Computed values

We ran DFT (LDA) on a sheet of FeNi3S4 (remark: doubtful: it includes the strain energy of another functional's geometry) and found that its ΔE_mix vs. isostructural 2D FeS and 2D NiS is -1.686 meV/atom.